Computed values

single molybdenum adatom on Cu(111) whose surface layer is a quarter Pt / r2SCAN+rVV10 (remark: the added element's arrangement is assumed) / distance to the nearest Cu atom (at the easiest hop's saddle): 2.47 Å / height above the clean surface's outermost atom (at the easiest hop's saddle): 1.99 Å / Bader charge (at the easiest hop's saddle): 0.52 e / magnitude of its Hirshfeld spin moment (at the easiest hop's saddle): 4.22 μB